Calculated properties

- cubic PtAl₂ in Fm3̄m, B bound to the Al vacancy: PBEsol on rescaled r2SCAN geometries (remark: not checked against measurements; the lowest interstitial has a host atom off its site, which may take a high barrier to reach; in the undisturbed crystal it would dissolve less, bind to vacancies much more strongly and perhaps move faster) log10 of the vacancies per host atom needed to trap half of the B (100 °C) -14.0, log10 of the vacancies per host atom needed to trap half of the B (400 °C) -8.0, log10 of the vacancies per host atom needed to trap half of the B (800 °C) -5.1
- tetragonal Ti₂N in P4₂/mnm, B bound to the N vacancy: RPBE on rescaled r2SCAN geometries (remark: not checked against measurements) log10 of the vacancies per host atom needed to trap half of the B (100 °C) -25.0, log10 of the vacancies per host atom needed to trap half of the B (400 °C) -13.6, log10 of the vacancies per host atom needed to trap half of the B (800 °C) -8.3
- cubic HfC in Fm3̄m, B bound to the C vacancy: r2SCAN+rVV10 on rescaled r2SCAN geometries (remark: not checked against measurements) log10 of the vacancies per host atom needed to trap half of the B (100 °C) -40.5, log10 of the vacancies per host atom needed to trap half of the B (400 °C) -22.2, log10 of the vacancies per host atom needed to trap half of the B (800 °C) -13.8
- cubic NbC in Fm3̄m, B bound to the Nb vacancy: DFT-r2SCAN (remark: not checked against measurements) log10 of the vacancies per host atom needed to trap half of the B (100 °C) -44.1, log10 of the vacancies per host atom needed to trap half of the B (400 °C) -24.7, log10 of the vacancies per host atom needed to trap half of the B (800 °C) -15.6
- cubic ZrN in Fm3̄m, B bound to the N vacancy: PBEsol on rescaled r2SCAN geometries (remark: not checked against measurements) log10 of the vacancies per host atom needed to trap half of the B (100 °C) -61.8, log10 of the vacancies per host atom needed to trap half of the B (400 °C) -34.0, log10 of the vacancies per host atom needed to trap half of the B (800 °C) -21.1
- cubic VC in Fm3̄m, B bound to the C vacancy: PBEsol on rescaled r2SCAN geometries (remark: not checked against measurements; run without spin, though r2SCAN would give the crystal moments) log10 of the vacancies per host atom needed to trap half of the B (100 °C) -11.5, log10 of the vacancies per host atom needed to trap half of the B (400 °C) -6.4, log10 of the vacancies per host atom needed to trap half of the B (800 °C) -4.1
- cubic Mo₃Al in Pm3̄n, B bound to the Mo vacancy: PBEsol on rescaled r2SCAN geometries (remark: not checked against measurements) log10 of the vacancies per host atom needed to trap half of the B (100 °C) -46.7, log10 of the vacancies per host atom needed to trap half of the B (400 °C) -26.4, log10 of the vacancies per host atom needed to trap half of the B (800 °C) -17.0